Calculated properties

We ran PBEsol on the Al4RhIr2Ti(11-20) surface (R-3m) (d_slab = 4.3 Å) (remark: not the ground state) and found that its magnetic moment per atom is 0.00 μB/atom.

We ran LDA on CsCrTe2 (R-3m) and found that its magnetic moment per atom is 0.75 μB/atom.

When the CrRbSe2(11-20) surface (P-3m1) (d_slab = 7.6 Å) is calculated with r2SCAN, the magnetic moment per atom is 0.75 μB/atom.

We ran PBEsol on the Mn3Sr2As2O2(100) surface (I4/mmm) (d_slab = 3.9 Å) and found that its magnetic moment per atom is 1.23 μB/atom.

When the (001) surface of β-BiFeO3 (Pnma) (5.4 Å film) is calculated with r2SCAN (remark: not the ground state), the magnetic moment per atom is 1.00 μB/atom.

We ran r²SCAN+SOC on PtU2C2 (I4/mmm) and found that its magnetic moment per atom is 0.56 μB/atom.

When the nickel stannate(10-11) surface (R-3) (d_slab = 8.6 Å) is calculated with PBEsol, the magnetic moment per atom is 0.40 μB/atom.

We ran PBEsol on the PtMn3(311) surface (Pm-3m) (d_slab = 6.5 Å) (remark: doubtful) and found that its magnetic moment per atom is 1.44 μB/atom.

When the Cu6Pt2Mn(100) surface (C2/m) (d_slab = 10.5 Å) is calculated with HSEsol (remark: not the ground state), the magnetic moment per atom is 0.50 μB/atom.

When a (100) film of AuTi (around 14 angstroms thick, outermost gold swapped out for silver) is calculated with SOGGA, the magnetic moment per atom is 0.38 μB/atom.

When the (110) surface of NbMnIrAl (F-43m) (6.4 Å film) is calculated with HSE06, the magnetic moment per atom is 0.67 μB/atom.

We ran PBEsol on Ni4Pt8VTa3 (I222) and found that its magnetic moment per atom is 0.01 μB/atom.

We ran r2SCAN on the Pt8Co(100) surface (I4/mmm) (d_slab = 4.1 Å) and found that its magnetic moment per atom is 0.75 μB/atom.

When the ZnNi8Co2(100) surface (C2/m) (d_slab = 6.1 Å) is calculated with HSE06, the magnetic moment per atom is 0.96 μB/atom.

When Ni2ZnBa3O6 (C2) is calculated with HSE06, the magnetic moment per atom is 0.33 μB/atom.

When the (10-10) surface of K2MnGeF6 (R-3) (7.0 Å film) is calculated with HSE06, the magnetic moment per atom is 0.50 μB/atom.